First-principles data

Interstitial O (3.0 Å into the electrode from the electrode's outer plane that the polarization points towards; nearest its centre are O at 0.0 Å, W at 2.0 Å and W at 2.0 Å) in a stack of orthorhombic Hf0.5Zr0.5O2 between W(001) electrodes with 6.0 more O per nm² was studied in PBEsol on r²SCAN geometries (remark: atoms' shifts narrowly missed their lab check; one small model of the interface; the stack has a lower, rebuilt form), where its initial-state W 4f binding-energy shift caused by the defect (mean over 2 atoms 3.6 Å from the defect's centre, the lower in value of 2 sorts there) equals 0.01 eV, its initial-state W 4f binding-energy shift caused by the defect (one atom 3.6 Å from the defect's centre, the higher in value of 2 sorts there) equals 0.05 eV, its initial-state W 4f binding-energy shift caused by the defect (one atom 3.7 Å from the defect's centre, the lower in value of 2 sorts there) equals -0.08 eV, its initial-state W 4f binding-energy shift caused by the defect (one atom 3.7 Å from the defect's centre, the higher in value of 2 sorts there) equals 0.02 eV and its initial-state W 4f binding-energy shift caused by the defect (one atom 3.9 Å from the defect's centre) equals 0.02 eV.